Computed values

* plasma-free ALD of Rh metal on Rh(100) with [RhCl(PF3)2]2 and SiH4, doses: 10 Pa for 2 s then 100 Pa for 10 s, with 5 s purges: a mean-field microkinetic model on r²SCAN+rVV10//rev-vdW-DF2 (worse than guessing on published processes) (remark: this model missed its lab check; some by-products' volatility is assumed; unlimited, CVD-like growth from an endless supply of gas, with solid Rh5Si3 favoured; growth counts as unlimited only by its amount, and may be saturated) net Rh growth per cycle at 200 °C 32 atoms/nm²